First-principles data

rhombohedral CaGe(BO₃)₂ [No. 148]
functional: derived from HSE06 under pressure (with r²SCAN's cells and pressures)
drop in the HSE06 lowest direct gap relative to the band gap on expanding the volume by 1%: 31.6 meV